Formula & Case & Theory & Remark & Scatter (1σ) of the centroid of the O K-edge absorption (over 36 sites) [eV] & Centroid of the O K-edge absorption (over 528 to 548 eV, with 1 eV broadening, calibrated to ZnO's measured peak, mean over the 12 sites where it's bonded to 2 Ga and 1 Zn) [eV] & Centroid of the O K-edge absorption (over 528 to 548 eV, with 1 eV broadening, calibrated to ZnO's measured peak, mean over the 3 sites where it's bonded to 2 Ga and 2 Zn) [eV] & Centroid of the O K-edge absorption (over 528 to 548 eV, with 1 eV broadening, calibrated to ZnO's measured peak, mean over the 5 sites where it's bonded to 3 Ga) [eV] & Centroid of the O K-edge absorption (over 528 to 548 eV, with 1 eV broadening, calibrated to ZnO's measured peak, mean over the 5 sites where it's bonded to 3 Ga and 1 Zn) [eV] & Centroid of the O K-edge absorption (over 528 to 548 eV, with 1 eV broadening, calibrated to ZnO's measured peak, mean over the 7 sites where it's bonded to 1 Ga and 2 Zn) [eV] \\
\hline
amorphous Ga-Zn oxide (Ga:Zn = 1:1) & O atom (of those within 4 Å) whose 1s level changes most at an O vacancy (charge +2) & LAK with a full core hole on r2SCAN geometries & such values missed their lab check; a learned potential made the glass; most sites include a lasting rearrangement of the glass & 0.17 & 538.63 & 538.48 & 538.49 & 538.68 & 538.59 \\